wurtzite AlN [P6₃mc, #186], As_{Al} defect, charge +1, spin 1/2, about Cs symmetry, nucleus: Al with 4 N at 1.88 to 1.90 Å, 7.71 Å from the atom with the most spin, mean of 2 alike by r²SCAN on HSE06 geometries (remark: this charge is never the stable one; rough, as it's sensitive to the k-mesh; the isotropic part lacks core polarization) => ²⁷Al Fermi contact coupling A_iso 6.47 MHz, ²⁷Al anisotropic hyperfine constant b (A∥ = a + 2b) 0.31 MHz
sapphire (Al₂O₃), (Ge_{Al} + Va_{O}) complex, charge -2, spin 1/2, about C1 symmetry, nucleus: Al with 5 O at 1.87 to 2.05 Å, 2.34 Å from the atom with the most spin by DD-PBE0 on HSE06 geometries (remark: the isotropic part lacks core polarization) => ²⁷Al Fermi contact coupling A_iso 37.8 MHz, ²⁷Al anisotropic hyperfine constant b (A∥ = a + 2b) 4.05 MHz